B3N2As in I-4m2 (-1.6% biaxial strain in the (001) plane) was studied in GFN1-xTB (tight binding), where its theoretical min. direct gap equals 3.526 eV.
Within GW (G0W0@PBE), trigonal Mg<sub>2</sub>Sb<sub>2</sub>Sr in P-3m1 (on the lattice of SrMg2Bi2) is found to have a theoretical min. direct gap of 2.028 eV.